DFT results

DFT (r2SCAN) gives hcp Ti, (11-21)[1-100] symmetric tilt GB (normal tension at 0 K, lateral dimensions held fixed, 36-site periodic bicrystal, 5.1 Å narrowest, boundaries 13 Å apart, 520 eV basis cutoff, strain taken against the clean bicrystal's length) (remark: a lower structure of the boundary may exist; the cell's two boundaries interact) a maximally elongated Ti–Ti bond length, 0% strain of 2.87 angstrom and a largest void radius at 0% strain (measured to the nearest nucleus) of 2.0 angstrom.